Computed values

Compound & System & Method & Remark & Result \\
\hline
Si(110):H (1 H per top Si) & etch step (*Si)(*SiH)2SiH + HBr(g) → (*Si)(*SiH)2SiBr + H2(g) (HBr replacing H), 1.25 nm² supercell & transition-state theory on HSE06-D3(BJ)//r²SCAN+rVV10 & r2SCAN+rVV10 missed its lab check on barriers & log₁₀ of the barrier-crossing rate (s⁻¹ per free site) from the gas phase at 25 °C and 1 Torr -15.2; log₁₀ of the barrier-crossing rate (s⁻¹ per free site) from the gas phase at 250 °C and 1 Torr -7.2; log₁₀ of the barrier-crossing rate (s⁻¹ per free site) from the gas phase at 600 °C and 1 Torr -2.9; log10 of the rate constant in s⁻¹ for reaction from the adsorbed state at 25 °C -8.5; log10 of the rate constant in s⁻¹ for reaction from the adsorbed state at 250 °C 0.5 \\
a-SiO$_2$, surface OH number density = 4.1 per nm² & etch step (*O)SiF3 + CF2(g) → SiF3-CF2-*O (CF2 inserting into the Si-O back bond; once the site has reacted with 2 HF), initial first coordination shell of one Si: F at 1.56, 1.57, 1.57 Å and O at 1.60 Å, in-plane cell area 1.45 nm² & transition-state theory on ωB97M-V//r²SCAN+rVV10 & r2SCAN+rVV10 missed its lab check on barriers; one patch of a glass that a learned potential made; one site of one small amorphous model; the surface is metastable, as it has a lower form & log10 r (r in s⁻¹ per free site) from the gas phase at 1 Torr, 25 °C -8.9; log10 r (r in s⁻¹ per free site) from the gas phase at 1 Torr, 250 °C -4.8; log10 r (r in s⁻¹ per free site) from the gas phase at 1 Torr, 600 °C -2.5; log10 of the rate constant (s⁻¹) from the adsorbed state at 25 °C -4.3; log10 of the rate constant (s⁻¹) from the adsorbed state at 250 °C 2.1; log10 of the rate constant (s⁻¹) from the adsorbed state at 600 °C 5.5 \\
clean silicon (001) surface with a 2×1 reconstruction & reaction SiH3Cl(g) → SiH2Cl* + H* (dissociative adsorption; SiH2Cl goes to the Ge atom and H to the Si atom) at the two atoms of one dimer (bare Si and bare Ge), surface cell area 2.36 nm² & transition-state theory on r²SCAN+rVV10 & this method missed its lab check on barriers & log10 r (r in s⁻¹ per free site), from the gas phase at 1 Torr and 400 °C 3.1; log10 r (r in s⁻¹ per free site), from the gas phase at 1 Torr and 600 °C 2.8; log10 r (r in s⁻¹ per free site), from the gas phase at 1 Torr and 800 °C 2.7; log10 r (r in s⁻¹ per free site), from the gas phase at 1 Torr and 1000 °C 2.6; log10 of the rate constant in s⁻¹ from the adsorbed state at 400 °C 10.5; log10 of the rate constant in s⁻¹ from the adsorbed state at 600 °C 10.9 \\
hydroxylated (111) surface of bixbyite-type In$_2$O$_3$, bearing 3.4 bridging OH groups per square nanometre & reaction O-GaMe2* + H2O → O-GaMe(OH)* + CH4 (co-reactant's ligand exchange; following O-H* + GaMe3 → O-GaMe2* + CH4; the grafted Ga is bonded to one O and one OH of the surface), surface cell area 1.78 nm² & transition-state theory on r²SCAN+rVV10 & this method missed its lab check on barriers; the barrier may be largely the molecule's release from another site & log10 r (r in s⁻¹ per free site), from the gas phase at 1 Torr and 200 °C -1.0; log10 r (r in s⁻¹ per free site), from the gas phase at 1 Torr and 300 °C -0.4; log10 r (r in s⁻¹ per free site), from the gas phase at 1 Torr and 400 °C 0.1; log10 of the rate constant in s⁻¹ from the adsorbed state at 100 °C -4.9; log10 of the rate constant in s⁻¹ from the adsorbed state at 200 °C -0.9; log10 of the rate constant in s⁻¹ from the adsorbed state at 300 °C 1.6 \\
clean germanium (001) surface with a 2×1 reconstruction & reaction SiH3CH3(g) → SiH2CH3* + H* (dissociative adsorption) at neighbouring atoms of two dimers in one row (bare Ge and bare Ge), surface cell area 2.56 nm² & transition-state theory on rev-vdW-DF2//r²SCAN+rVV10 & r2SCAN+rVV10 missed its lab check on barriers & log10 r (r in s⁻¹ per free site), from the gas phase at 1 Torr and 300 °C -0.3; log10 r (r in s⁻¹ per free site), from the gas phase at 1 Torr and 400 °C 0.0; log10 r (r in s⁻¹ per free site), from the gas phase at 1 Torr and 500 °C 0.3; log10 of the rate constant in s⁻¹ from the adsorbed state at 300 °C 6.9; log10 of the rate constant in s⁻¹ from the adsorbed state at 400 °C 7.7; log10 of the rate constant in s⁻¹ from the adsorbed state at 500 °C 8.2 \\
β-Si$_3$N$_4$(0001) surface with 6.0 NH$_2$/nm² and 6.0 NH/nm² & reaction N-Si(SiCl3)Cl2* + H → N-Si(SiCl3)Cl* + HCl (ligand's removal by a hydrogen atom; following N-H* + Si2Cl6 → N-Si(SiCl3)Cl2* + HCl; the grafted Si is bonded to one NH of the surface; SiCl3 = trichlorosilyl), surface cell area 1.50 nm² & transition-state theory on r²SCAN+rVV10 & not checked against measurements & log10 r (r in s⁻¹ per free site), from the gas phase at 1 Torr and 100 °C -0.7; log10 r (r in s⁻¹ per free site), from the gas phase at 1 Torr and 200 °C 0.6; log10 r (r in s⁻¹ per free site), from the gas phase at 1 Torr and 300 °C 1.4; log10 r (r in s⁻¹ per free site), from the gas phase at 1 Torr and 400 °C 2.0 \\
clean (110)-oriented In$_{0.5}$Ga$_{0.5}$P surface & reaction AsH3(g) → AsH2* + H* (dissociative adsorption; AsH2 goes to the Ga atom and H to the P atom) at two bonded surface atoms (bare Ga and bare P), surface cell area 1.36 nm² & transition-state theory on HSE06-D3(BJ)//r²SCAN+rVV10 & r2SCAN+rVV10 missed its lab check on barriers; one random arrangement of the alloy & log10 r (r in s⁻¹ per free site), from the gas phase at 1 Torr and 400 °C 0.6; log10 r (r in s⁻¹ per free site), from the gas phase at 1 Torr and 550 °C 1.0; log10 r (r in s⁻¹ per free site), from the gas phase at 1 Torr and 700 °C 1.3; log10 of the rate constant in s⁻¹ from the adsorbed state at 400 °C 5.0; log10 of the rate constant in s⁻¹ from the adsorbed state at 550 °C 6.3; log10 of the rate constant in s⁻¹ from the adsorbed state at 700 °C 7.3 \\
otherwise H-covered 4H-SiC(000-1) with bilayer steps & reaction C2H2(g) → C2H2* (addition to dangling bonds; one C atom bonds to each site) at an atom of a step's edge and a top atom bonded to it (bare Si and bare C), 2.62 nm² cell & transition-state theory on r²SCAN+rVV10 & this method missed its lab check on barriers & log10 r (r in s⁻¹ per free site), from the gas phase at 1 Torr and 1100 °C 3.4; log10 r (r in s⁻¹ per free site), from the gas phase at 1 Torr and 1350 °C 3.4; log10 r (r in s⁻¹ per free site), from the gas phase at 1 Torr and 1600 °C 3.4 \\
otherwise H-terminated Si$_{0.75}$Ge$_{0.25}$(001)-(2×1), coherently strained to Si (−1.0% strain) & reaction Ge2H6(g) → GeH3* + GeH3* (dissociative adsorption) at the two atoms of one dimer (bare Ge and bare Ge), surface cell area 2.36 nm² & transition-state theory on r²SCAN+rVV10 & this method missed its lab check on barriers; one random arrangement of the alloy & log10 r (r in s⁻¹ per free site), from the gas phase at 1 Torr and 400 °C -1.1; log10 r (r in s⁻¹ per free site), from the gas phase at 1 Torr and 600 °C -0.4; log10 r (r in s⁻¹ per free site), from the gas phase at 1 Torr and 800 °C 0.1; log10 r (r in s⁻¹ per free site), from the gas phase at 1 Torr and 1000 °C 0.4; log10 of the rate constant in s⁻¹ from the adsorbed state at 400 °C 6.4; log10 of the rate constant in s⁻¹ from the adsorbed state at 600 °C 7.8 \\
wurtzite-phase ZnO(0001) ALD starting surface with 5.6 bridging hydroxyls (OH) per nm² & reaction O-ZnEt* + H2O → O-Zn(OH)* + C2H6 (co-reactant's ligand exchange; following O-H* + ZnEt2 → O-ZnEt* + C2H6; the grafted Zn is bonded to one O and one OH of the surface), surface cell area 1.08 nm² & transition-state theory on ωB97M-V//r²SCAN+rVV10 & r2SCAN+rVV10 missed its lab check on barriers; the barrier may be largely the molecule's release from another site; the polar slab has an unscreened field & log10 r (r in s⁻¹ per free site), from the gas phase at 1 Torr and 200 °C 0.1; log10 r (r in s⁻¹ per free site), from the gas phase at 1 Torr and 300 °C 0.2; log10 r (r in s⁻¹ per free site), from the gas phase at 1 Torr and 400 °C 0.2; log10 of the rate constant in s⁻¹ from the adsorbed state at 100 °C -2.2; log10 of the rate constant in s⁻¹ from the adsorbed state at 200 °C 0.9; log10 of the rate constant in s⁻¹ from the adsorbed state at 300 °C 2.9 \\
otherwise H-covered AlN(0001) & reaction GaH(g) + NH2* → NH(GaH2)* (insertion in a surface bond) at a surface Al atom, H on three top atoms in four, a neighbouring Al bears H, 1.00 nm² cell & transition-state theory on r²SCAN+rVV10 & not checked against measurements; a lower path may exist; the surface rearranged as it relaxed & log10 r (r in s⁻¹ per free site), from the gas phase at 1 Torr and 1100 °C 2.5; log10 r (r in s⁻¹ per free site), from the gas phase at 1 Torr and 1350 °C 2.6; log10 r (r in s⁻¹ per free site), from the gas phase at 1 Torr and 1600 °C 2.7; log10 of the rate constant in s⁻¹ from the adsorbed state at 1100 °C 3.3; log10 of the rate constant in s⁻¹ from the adsorbed state at 1350 °C 4.9; log10 of the rate constant in s⁻¹ from the adsorbed state at 1600 °C 6.1 \\
amorphous HfO2 with 6.7 F per nm² & ligand transfer F* + BCl3 → Cl* + BFCl2, which hands Cl to a top Hf atom (originally bonded to 5 F and 1 O), 1.19 nm² cell & transition-state theory on r²SCAN+rVV10 & this method missed its lab check on barriers; a higher saddle may lie on the way; a lower path may exist; much of the barrier may be the way back from a partly reacted state; one patch of a glass that a learned potential made; the barrier may be largely the molecule's release from another site; the surface is metastable, as it has a lower form & log10 r (r in s⁻¹ per free site) from the gas phase at 1 Torr, 250 °C 2.1; log10 r (r in s⁻¹ per free site) from the gas phase at 1 Torr, 350 °C 2.0; log10 of the rate constant (s⁻¹) from the adsorbed state at 150 °C -0.7; log10 of the rate constant (s⁻¹) from the adsorbed state at 250 °C 2.1; log10 of the rate constant (s⁻¹) from the adsorbed state at 350 °C 4.0 \\